DFT results

* half-Heusler LiInSn (space group F-43m), neutral Li vacancy, Li-rich: r2SCAN meta-GGA E_f 0.45 eV